First-principles data

Within HSE06, BiGa4Li7O12 (space group No. 31) is found to have a calculated SOC-corrected band gap of 3.23 eV.